We ran HSE on cubic Sr4SiBi4 (P-43n) and found that its calculated band gap is 0.71 eV.

We ran HSE on CaAuO2 (Cmce) and found that its calculated band gap is 2.35 eV.

When hexagonal Sb2Te (P-3m1) is calculated with r2SCAN+rVV10, at 300 K with vibrations, the mean atomic volume at room temperature (r²SCAN, lattice vibrations included) is 32.23 Å³/atom.

We ran DD-RSH-CAM on tetragonal NiSi3P4 (I-42m) and found that its calculated lowest direct band-to-band transition energy minus band gap in DD-RSH-CAM is 0.10 eV.

When orthorhombic Hf3CN (Fddd) is calculated with r²SCAN, the mean atomic volume is 14.4 Å³/atom.

We ran GGA-PBEsol on Zr2CN (P63/mmc) and found that its mass density is 7.05 g/cm³, its energy relative to competing phases is 39 meV/atom and its D(E_F) is 0.16 per eV per atom.

When orthorhombic Na2ThBr6 (Pnnm) is calculated with r2SCAN+rVV10, the mass density is 4.24 g/cm³, the energy relative to competing phases is 22 meV/atom and the E_coh is 3.82 eV atom⁻¹.

We ran HSE on monoclinic Be2Mn2Al3Ir5Se16 (P2/m) and found that its calculated direct gap E_g^dir is 1.67 eV.